Simulation summary

formula & system & theory & remark & PL band width W(300 K) for hole capture by the 0 state [eV] \\
\hline
YAG (Y$_3$Al$_5$O$_{12}$) & Ce incorporated on the Al sublattice, lattice site of multiplicity 16 and Wyckoff letter a, bonded to 6 O, bond lengths averaging 1.92 Å & DD-RSH-CAM & not checked against measurements & 0.81 \\